Calculated properties

1. clean Pt(111), one impact of a neutral 14.3 eV Xe atom, 45° off-normal incidence, aimed along a line 1.40 Å from one top-layer Pt atom and 1.12 Å from another, substrate temperature 0 K: PBEsol molecular dynamics (remark: not checked against measurements; one trajectory, not a mean) number of the slab's bonds left broken 0.00